First-principles data

compound & system & functional & remark & Arrhenius activation energy of the gaseous product's desorption step, 250 °C [eV] & log10 of the desorption rate constant of the gaseous product in s⁻¹ at 250 °C \\
\hline
methylated amorphous SiO$_2$ with 2.8 × 10¹⁴ Si-CH$_3$/cm² and 1.4 × 10¹⁴ OH/cm² (SiOCH model) & reaction O-H* + Mo(MeCp)(CO)2(NO) → O-Mo(CO)2(NO)* + MeCpH (Mo(MeCp)(CO)2(NO) = dicarbonyl(methylcyclopentadienyl)(nitrosyl)molybdenum), A = 1.45 nm², P = 10 Pa & transition-state theory on HSE06-D3(BJ)//r2SCAN+rVV10 & not checked against measurements; one patch of a glass that a learned potential made; the slab may have a lower form & 0.98 & 9.1 \\